DFT results

formula	space group	functional	theoretical electronic band gap [eV]	experiment
HgZn2Cl6	C2/m	DFT-HSE06	4.24	-
Rb2TeO3	P-3m1	DFT-HSE06	4.82	-
LiHB2O4	P21	DFT-HSE06	8.98	-
CsRa2Cl5	I4/mcm	DFT-HSE06	6.42	-
AsTe2	C2/m	r2SCAN+rVV10	0.00	-
RbTaWO6	Ima2	DFT-r2SCAN	3.70	RbTaWO6 (Fd-3m): band gap 3.8 eV (powder)
YBe3As3	R-3	DFT-HSE06	0.74	-
Na3Ag3W2O6F6	R-3	r2SCAN+rVV10	2.71	-